Simulation summary

r2SCAN meta-GGA predicts that B₂C₂Mg [Pnnm] has a bulk modulus of 147 GPa.

r2SCAN meta-GGA gives IrSi₂ [P3̄m1] a bulk modulus of 151 GPa.